Calculated properties

[PBEsol+SOC] Al3AgMn2 (space group #123): net magnetic moment μ = 0.68 Bohr magnetons per atom
[HSE06] D022 NbPd3 (space group I4/mmm), at 8 GPa: electronic DOS in a window of about ±0.2 eV centered on the Fermi energy = 0.314 states/eV per atom, Fermi velocity averaged over the Fermi surface = 6.317 10⁵ m/s